According to r²SCAN+rVV10, the La2O2Te(101)/Sb2Se3(100) interface has an interfacial work of separation of 0.378 J m⁻², a minimum atom–atom distance between film and substrate of 2.94 Å and a dipole-induced potential shift at the interface of -1.59 eV.